| compound | space group | system | theory | ΔHf [eV/atom] | measured |
|---|---|---|---|---|---|
| trigonal GaTeCl7 | P3 | - | rev-vdW-DF2 | -0.96 | - |
| rutile MnF2 | P42/mnm | - | r2SCAN+U+rVV10 | -2.94 | formation enthalpy -189 kcal/mol (single crystal, 298 K) |
| tetragonal Li5Ru6Rh4Si5 | I4/mmm | - | r2SCAN | -0.56 | - |
| monoclinic S4I | P21/m | - | r2SCAN+D4 | 0.01 | - |
| tetragonal DyHO | I4/mmm | - | r2SCAN | -2.38 | - |
| Cs3Sb | Pm-3m | - | r2SCAN+rVV10 | -0.27 | - |
| PrNiSi2 | Cmcm | - | PBE | -0.81 | - |
| hexagonal V2CoB6 | P6/mmm | non-spin-polarized | r2SCAN | -0.44 | - |
| K3Na(NO3)4 | R3 | - | r2SCANh | -1.01 | - |
| Co3AuN | Pm-3m | - | r2SCAN | 0.02 | - |
| hexagonal Ge | P-6m2 | - | r2SCAN | 0.12 | - |
| rhombohedral Ra3Cr2WO9 | R-3m | - | r2SCAN+U+rVV10 | -2.71 | - |